DFT results

compound, symmetry, functional, E_form [eV atom⁻¹]
inverse spinel In2MgO4, No. 74, DFT (r2SCAN), -2.1
Y3AsS3, I4132, DFT (r2SCAN), -2.2
Al9Ir9Ba2, No. 129, r2SCAN+rVV10, -0.9
Ga2CoK, No. 67, DFT (r2SCAN), 0.0